Calculated properties

r2SCAN gives cubic perovskite ZrBaO<sub>3</sub>(110) surface (terminated by half a plane of O over BaZrO) an isotropic surface stress f (tensile positive) of 0.1 N/m.
r2SCAN gives MnV<sub>10</sub>(010) surface (space group C2/m) (terminated by MnV10 over MnV10) an isotropic surface stress f (tensile positive) of 0.4 N/m.
r2SCAN predicts that ordered Ta<sub>0.5</sub>Nb<sub>0.5</sub>O<sub>2</sub>(001) surface (space group C2/m) (terminated by O over Ta) has an isotropic surface stress f (tensile positive) of 0.5 N/m.
r2SCAN predicts that AgCaBa(100) surface (space group P2<sub>1</sub>/c) (terminated by Ca over Ag) has an isotropic surface stress f (tensile positive) of 0.4 N/m.
r2SCAN predicts that the (110) surface of MgTaCoIr (space group F-43m) (ending in MgTaCoIr over MgTaCoIr) has an isotropic surface stress f (tensile positive) of 2.6 N/m.
r2SCAN predicts that the (110) surface of SnWO4 (space group Pnna) (ending in O over O, O, W and O) has an isotropic surface stress f (tensile positive) of -0.4 N/m.
r2SCAN predicts that CoZr<sub>2</sub>P(100) surface (space group P2<sub>1</sub>/m) (terminated by P over Zr) has an isotropic surface stress f (tensile positive) of 0.6 N/m.
r2SCAN predicts that Fe<sub>2</sub>TmO<sub>4</sub>(10-17) surface (space group R-3m) (terminated by O over half a plane of Fe and O) has an isotropic surface stress f (tensile positive) of 1.5 N/m.
r2SCAN predicts that Co<sub>3</sub>TbB<sub>2</sub>(0001) surface (space group P6/mmm) (terminated by half a plane of Co over TbB<sub>2</sub>) has an isotropic surface stress f (tensile positive) of 0.4 N/m.
r2SCAN+U gives tapiolite Ta<sub>2</sub>FeO<sub>6</sub>(001) surface (terminated by half a plane of FeO<sub>2</sub> over Ta) an isotropic surface stress f (tensile positive) of -2.0 N/m.
r2SCAN predicts that C15 Fe<sub>2</sub>Zr(100) surface (terminated by half a plane of Zr over 2 Fe) has an isotropic surface stress f (tensile positive) of 1.6 N/m.
r2SCAN gives Pt<sub>2</sub>MgCa<sub>2</sub>(011) surface (space group Immm) (terminated by Ca over Pt) an isotropic surface stress f (tensile positive) of 0.8 N/m.